First-principles data

Task: estimate the HISS result for Mo on Hf's site in monoclinic HfO2 (P21/c) (net spin 0 μB at charge +2 and 1 μB at charge +1) (remark: the host also self-traps holes; such values missed their lab check).
Answer: emission width at 0 K (hole capture at charge +1) 0.53 eV

Task: estimate the HSE06 hybrid DFT result for an aluminum-vacancy complex (V_Si–Al_Si) in diamond cubic silicon (total magnetic moment 0 μB for q = +1 and 1 μB for q = 0) (remark: such values missed their lab check).
Answer: emission width at 0 K (electron capture at charge +1) 0.09 eV and emission width at 0 K (hole capture at charge 0) 0.06 eV

Q: What does HSE06 hybrid DFT give for a silicon divacancy (V_Si–V_Si) in 4H-silicon carbide (P6_3mc) (Si(h)–Si(h) pair, M = 6 μB (q = -2), M = 5 μB (q = -3), metastable at q = -2) (remark: the same atoms are lower as another defect; the spin is unsure; the pair isn't bound at some charges; such values missed their lab check)?
A: The emission width at 0 K (electron capture at charge -2) is 0.32 eV and the emission width at 0 K (hole capture at charge -3) is 0.32 eV.